According to r²SCAN, the neutral Ni_Al defect (next to 6 Al, 1 Ni, 3 Pt and 4 Ru) in rhombohedral Ru2PtNiAl4 [R-3m] (32-atom cell) has a mean radial displacement of the defect's first coordination shell (positive outward) of -0.011 angstrom and a largest host-atom relaxation distance of 0.045 angstrom. According to HSE06, tetragonal Sr2NiO3Cl(100) [P4/nmm] (3.8 Å film) (remark: doubtful) has an EA of 5.21 eV. According to GGA-PBEsol, the Sc_Ru defect in layered perovskite Sr2RuO4 [I4/mmm] (1 in 5) (remark: doubtful: the cells may be in different spin or electronic states, so their differences needn't come from the stated change) has a ΔE_sub of -6.45 eV. According to MGGAC, tetragonal TaNb2Mo5 [I4/mmm] has a D(E) averaged from about 0.4 eV below to about 0.4 eV above EF of 0.566 states/eV per atom. At the r²SCAN level, the Zr_V defect in orthorhombic Sc3VO7 [C2221] (1 in 4) shows a lattice parameter a of 7.136 angstrom, a lattice constant b of 9.841 angstrom, a unit-cell edge length c of 6.969 angstrom, an avg. dopant–NN distance (6 neighbors) of 2.055 angstrom and a per-atom volume change ΔV/V0 of 1.878 %. According to r²SCAN, monoclinic Al2PN [Cm] has a lattice parameter a of 6.056 angstrom, a lattice constant b of 10.36 angstrom, a unit-cell edge length c of 5.588 angstrom, a density of 2.812 g/cc, a mean distance to the closest neighbouring atom of 2.019 angstrom and a β (conventional cell) of 90.14 °. According to PBEsol+DMFT, hexagonal V2RhC(11-20) [P63/mmc] (4.2 Å film) has a maximum long-time d-shell magnetic moment in the paramagnetic phase of 0.207 μB, a largest equal-time local magnetic moment of any d shell of 1.803 μB and a mass enhancement m*/m of 1.225. According to r²SCAN, vanadium substituting for Ti (next to 8 Al, 1 Ta and 3 Ti) in orthorhombic Ti5TaAl6 [Cmmm] (1 in 15) has a D(E) averaged from about 0.4 eV below to about 0.4 eV above EF of 0.695 states/eV per atom. At the MACE-MPA-0 (machine-learned potential) level, the O_N defect in rhombohedral Sr4N2BrI [R-3m] (1 in 8) shows a ΔE_sub of -3.19 eV. According to r2SCAN0, Al substituting for Bi in rhombohedral Bi2Se3 [R-3m] (1 in 14) has a theoretical maximum bandgap in the neighbourhood of the Fermi energy of 1.877 eV and a theoretical energy of the lowest unoccupied state relative to the highest occupied state of 1.877 eV. When undoped Bi2Se3 (tetradymite, R-3m) is measured, the band gap is 0.27 eV (298 K). At the N12-SX level, trigonal BaBi2O6(11-20) [P-31m] (8.4 Å film) shows a theoretical band gap of 2.72 eV. In experiments on bulk BaBi2O6 (PbSb2O6 type, P-31m), the band gap is 1.93 eV. According to HSE06, orthorhombic LaY4P5(001) [Immm] (10.0 Å film) has a D(E) averaged from about 0.2 eV below to about 0.2 eV above EF of 0.126 states/eV per atom.